When Ba3In2AsP3 [No. 8] is calculated with LDA (remark: doubtful: it includes the strain energy of another functional's geometry), the ΔH_mix relative to Ba3In2As4 (C2/m) and Ba3In2P4 (C2/m) is 11.67 meV/atom.